| Formula | Case | Method | Remark | Zn 1s XPS binding energy shift (initial-state approximation) referenced to the mean of all Zn sites in the defect-free film [eV] | Initial-state chemical shift of the Zn 1s XPS binding energy from the same atom's defect-free value [eV] |
|---|---|---|---|---|---|
| amorphous InGaZnO4 of low density (5.24 g/cm³) | Zn atom (bonded to 4 O; 3.25 Å from the defect) at interstitial H (charge -1; as a hydroxyl; nearest metals Zn at 2.7 Å, In at 2.8 Å, Ga at 2.8 Å, In at 3.0 Å and Zn at 3.1 Å) | r2SCAN meta-GGA | not checked against measurements; a learned potential made the glass; metals trap two of the electrons, and in HSE06 such forms are almost never as stable as charge +1; includes a lasting rearrangement of the glass; without the cell's charged background, about 0.2 eV higher per unit of positive charge; with the core hole its sign may differ | -0.34 | 0.01 |
| amorphous In-Zn oxide (In:Zn = 1:1) | Zn atom (with a share of the trapped electrons; neighbours O at 1.95, 1.97 and 2.01 Å; nearest metal In at 2.65 Å; 4.96 Å from the defect) at interstitial H (charge -1; as a hydroxyl; nearest metals Zn at 2.3 Å, In at 2.5 Å, In at 2.6 Å, In at 2.8 Å and In at 2.8 Å) | r2SCAN meta-GGA | not checked against measurements; a learned potential made the glass; metals trap two of the electrons, and in HSE06 such forms are almost never as stable as charge +1; includes a lasting rearrangement of the glass; without the cell's charged background, about 0.2 eV higher per unit of positive charge; with the core hole its sign may differ | 0.50 | 0.56 |
| In-Ga-Zn oxide (amorphous, 1:1:4 metal atomic ratio) | Zn atom (bonded to 4 O and 2 H; to 4 O without the defect; 1.79 Å from the defect) at an O vacancy holding two H (charge 0; as two H on metals; the missing O was bonded to 2 Ga and 1 Zn; nearest metals Zn at 1.9 Å, Ga at 1.9 Å, Ga at 2.1 Å, Ga at 3.0 Å and Ga at 3.1 Å) | r2SCAN meta-GGA | not checked against measurements; a learned potential made the glass; includes a lasting rearrangement of the glass; with the core hole its sign may differ | 0.47 | 0.40 |
| In-Ga-Zn oxide (amorphous, 1:3:2 metal atomic ratio) | Zn atom (neighbours O at 1.96, 1.97 and 1.98 Å; H at 1.69 Å; nearest metal Ga at 3.27 Å; 1.69 Å from the defect) at interstitial H (charge -1; as H on metal; nearest metals Zn at 1.7 Å, Zn at 2.1 Å, Ga at 2.5 Å, In at 3.2 Å and Zn at 3.4 Å) | r2SCAN meta-GGA | not checked against measurements; a learned potential made the glass; usually not the lowest form at this charge; without the cell's charged background, about 0.2 eV higher per unit of positive charge; with the core hole its sign may differ | -0.11 | 0.01 |
| amorphous In-Zn mixed oxide with a molar In-to-Zn ratio of 1:2 | Zn atom (bonded to 4 O; 2.53 Å from the defect) at interstitial H (charge +1; as a hydroxyl; nearest metals Zn at 2.5 Å, Zn at 2.5 Å, In at 2.7 Å, In at 2.9 Å and Zn at 3.1 Å) | r2SCAN meta-GGA | not checked against measurements; a learned potential made the glass; includes a lasting rearrangement of the glass; without the cell's charged background, about 0.2 eV higher per unit of positive charge; with the core hole its sign may differ | 0.34 | 0.41 |
| amorphous In-Zn oxide (In:Zn = 1:3) | Zn atom (bonded to 4 O; 3.46 Å from the defect) (the higher in shift of 2 such) at an O vacancy holding one H (charge +1; as H on metal; the missing O was bonded to 2 In and 1 Zn; nearest metals Zn at 1.8 Å, In at 2.1 Å, Zn at 2.7 Å, In at 2.7 Å and Zn at 2.9 Å) | r2SCAN meta-GGA | not checked against measurements; a learned potential made the glass; includes a lasting rearrangement of the glass; without the cell's charged background, about 0.2 eV higher per unit of positive charge; with the core hole its sign may differ | 0.30 | 0.11 |
| In-Ga-Zn oxide (amorphous, 2:1:1 metal atomic ratio) | Zn atom (bonded to 3 O; to 4 O without the defect; 2.99 Å from the defect) at interstitial H (charge +1; as a hydroxyl; nearest metals Zn at 2.3 Å, Ga at 2.4 Å, Zn at 2.9 Å, Zn at 3.0 Å and In at 3.0 Å) | r2SCAN meta-GGA | not checked against measurements; a learned potential made the glass; the structure isn't a minimum in HSE06; without the cell's charged background, about 0.2 eV higher per unit of positive charge; with the core hole its sign may differ | 0.58 | 0.51 |
| amorphous Ga-Zn mixed oxide with a molar Ga-to-Zn ratio of 2:1 | Zn atom (bonded to 4 O; 3.06 Å from the defect) (the higher in shift of 2 such) at an O vacancy holding one H (charge -1; as H on metal; the missing O was bonded to 2 Ga and 1 Zn; nearest metals Ga at 1.4 Å, Zn at 1.5 Å, Ga at 2.1 Å, Zn at 3.1 Å and Ga at 3.3 Å) | r2SCAN meta-GGA | not checked against measurements; a learned potential made the glass; metals trap two of the electrons, and in HSE06 such forms are almost never as stable as charge +1; without the cell's charged background, about 0.2 eV higher per unit of positive charge; with the core hole its sign may differ | 0.11 | -0.12 |
| In-Ga-Zn oxide (amorphous, 3:1:2 metal atomic ratio) | Zn atom (bonded to 4 O; 3.62 Å from the defect) at interstitial H (charge +1; as a hydroxyl; nearest metals Zn at 2.4 Å, In at 2.7 Å, In at 2.7 Å, In at 2.7 Å and Ga at 3.4 Å) | r2SCAN meta-GGA | not checked against measurements; a learned potential made the glass; without the cell's charged background, about 0.2 eV higher per unit of positive charge; with the core hole its sign may differ | 0.09 | 0.11 |
| In-Ga-Zn oxide (amorphous, 4:2:3 metal atomic ratio) | Zn atom (bonded to 5 O; 3.03 Å from the defect) at interstitial H (charge -1; as H on metal; nearest metals In at 2.0 Å, In at 2.0 Å, In at 2.3 Å, Zn at 3.0 Å and Zn at 3.0 Å) | r2SCAN meta-GGA | not checked against measurements; a learned potential made the glass; usually not the lowest form at this charge; includes a lasting rearrangement of the glass; without the cell's charged background, about 0.2 eV higher per unit of positive charge; with the core hole its sign may differ | 0.12 | 0.12 |
| In-Ga-Zn oxide (amorphous, 1:2:1 metal atomic ratio) | Zn atom (bonded to 4 O; 2.46 Å from the defect) at an O vacancy holding two H (charge +2; as one H on metal and a hydroxyl; the missing O was bonded to 1 In, 2 Ga and 1 Zn; nearest metals Zn at 1.8 Å, In at 2.0 Å, Ga at 2.4 Å, Ga at 2.8 Å and Ga at 3.2 Å) | r2SCAN meta-GGA | not checked against measurements; a learned potential made the glass; includes a lasting rearrangement of the glass; without the cell's charged background, about 0.2 eV higher per unit of positive charge; with the core hole its sign may differ | -0.02 | 0.41 |
| In-Ga-Zn oxide (amorphous, 2:1:3 metal atomic ratio) | Zn atom (neighbours O at 1.92 and 1.92 Å; H at 1.55 Å; nearest metal Zn at 2.90 Å; 1.55 Å from the defect) at an O vacancy holding two H (charge 0; as two H on metals; the missing O was bonded to 1 In and 2 Zn; nearest metals Zn at 2.2 Å, In at 2.2 Å, Zn at 2.4 Å, In at 2.9 Å and Zn at 3.2 Å) | r2SCAN meta-GGA | not checked against measurements; a learned potential made the glass; with the core hole its sign may differ | 1.40 | 0.46 |